According to rev-vdW-DF2, BN/Ir(211) has a shortest B-Ir distance (adsorbate B, surface Ir) of 2.16 Å, a shortest N-Ir distance (adsorbate N, surface Ir) of 2.00 Å and an intramolecular B–N bond length of the adsorbed species of 1.44 Å.